DFT results

HISS gives a near-interface N_O defect in a-Al2O3/In2O3(001) (bixbyite) (located in bixbyite-type In2O3 at a distance of 2.5 Å from interface 1) (remark: one site in one model; a metastable level in HSE06; includes a wider rearrangement of the stack; an unsure charge correction; the same calculation in HSE06 missed its lab check) a (+4/+3) charge-transition level measured from the valence-band top of bixbyite In2O3 of 2.72 eV.